Simulation summary

CuAuGeSe3 [Cc] was studied in r2SCAN+rVV10, where its cell volume per atom equals 23.0 Å^3/atom.
Bi2PN [P1] was studied in r2SCAN+rVV10, where its cell volume per atom equals 24.5 Å^3/atom.
Within r2SCAN+rVV10, Sn₂NiTe₃ [P4/mmm, No. 123] is found to have a cell volume per atom of 28.6 Å^3/atom.
Within r2SCAN+U, TaMnBaO₅ [P4/mmm, No. 123] is found to have a cell volume per atom of 16.3 Å^3/atom.